We ran r²SCAN on Ta8NbMo2 [C2/m] and found that its worst-axis ρ0λ is 9.17 ×10⁻¹⁶ Ω m².